Crystal, Space group, Case, Theory, Calculated HOMO-LUMO gap [eV]
MgSn4GeO6, Pmm2, "N substituting for O (next to 2 Mg), 1 in 12", r2SCAN+rVV10, 0.000